Computed values

Within LC-ωPBE-D3(BJ)/SMD//B3LYP-D4, InCl2(H2O)–NHIn(OH)2(H2O) + H3O⁺(aq) (In–N acid hydrolysis, InN cluster model) (3 further explicit waters, etchant at 1 mol/L, hydrolysis) (remark: this method missed its lab check; includes the metal's uptake of water; the metal may hold too few waters; forms with a further bridge, which can be much lower, were left out) is found to have a relative Gibbs energy of the pre-reactive complex (25 °C, separated reactants as zero) of -48.4 kJ/mol, a ΔG(TS) relative to separated reactants (In–N bond breaking, H transfer, 25 °C) of 22.2 kJ/mol and a product-complex free energy at 25 °C, referenced to the free reactants of -59.7 kJ/mol.